First-principles data

MgZn3Si4O12 [C2]; PBEsol; calculated density 3.107 g/cc; ⟨dNN⟩ 1.688 Å; length of lattice vector a 10.88 Å; lattice constant b 10.90 Å; cell length c 5.476 Å; angle between the a and c axes of the conventional cell 120.2 deg
MgLuLi2(110) surface [Fm-3m], 12.5 Å thick film; PBE; surface energy σ 0.73 J m-2